Calculated properties

With r2SCAN+rVV10, we obtain for Ba2P (barium phosphide) (I4/mmm, No. 139) a theoretical bandgap energy of 0.00 eV.
With hybrid DFT (HSE06), we obtain for MgBe2As2 (magnesium beryllium arsenide) (P-3m1, No. 164) a theoretical bandgap energy of 0.96 eV.
With hybrid DFT (HSE06), we obtain for CdCr2SeS3 (Imm2, No. 44) a theoretical bandgap energy of 1.74 eV.
With hybrid DFT (HSE06), we obtain for Li4ZnBeO4 (lithium zinc beryllium oxide) (I-42m, No. 121) a theoretical bandgap energy of 5.84 eV.